Simulation summary

| formula | symmetry | case | functional | remark | result |
|---|---|---|---|---|---|
| (001) Ba2P surface | Fd-3m, No. 227 | slab thickness = 13.1 Å | MS-PBEl | doubtful: it includes the strain energy of another functional's geometry | specific surface energy 0.27 J m-2 |
| Sb2OSSe | C2/m, No. 12 | - | r2SCAN+D3(BJ)-ATM | - | electron effective mass m* 0.31 m_e |